Computed values

Q: What does r²SCAN give for Zn substituting for Al (site 1 of 5) in In2Al5As6Sb (Cm) (1 in 10)?
A: The substitution energy is 1.2 eV.

Task: estimate the r²SCAN result for vanadium replacing hafnium (next to 2 S and 4 Se) in a sheet of ordered Hf0.4Zr0.6S1.4Se0.6 (1/4 substitution).
Answer: substitution energy 2.7 eV

Q: What does r²SCAN give for Bi substituting for Sb (site 3 of 4) in In5Ga2Sb7 (I-4m2) (1 in 14)?
A: The substitution energy is 0.4 eV.

Q: What does HSE06 give for a F_O center in Cu3 O4 Y1 (Pm-3n) (1/16 substitution)?
A: The substitution energy is -1.1 eV.